Calculated properties

## Mg3CdHf4Pt6 (Pm)
HSE06 hybrid DFT results
energy relative to the composition-weighted average of Mg2Hf2Pt3 and Cd2Hf2Pt3 in their R3m forms: 8.981 meV per atom